First-principles data

compound, space group, system, method, remark, result
TiCo6Ge3Si3, P-6m2, under an applied pressure of 6 GPa, r²SCAN, -, average DOS within approximately ±0.4 eV of the Fermi level 0.541 states/eV per atom; DOS spin polarization near EF -0.06 %; maximum site-projected spin moment 0.619 μB
PbGeTi2O6, P4/mmm, -, DFT-LDA, -, reciprocal of the direction-averaged inverse hole effective mass 0.435 m0
TlSnF3, Pm-3m, under an applied pressure of 1.5 GPa, HSE06@PBE, -, calculated Eg 0.68 eV
PbSe, Pm-3m, -, DFT-LDA, doubtful, average DOS within approximately ±0.2 eV of the Fermi level 0.439 states/eV per atom